{"formula": "BN: monolayer hexagonal BN with 1 C, 1 N and 1 H added, structure d0d9b8", "xc": "PBEsol", "energy from the start [eV]": 0.25}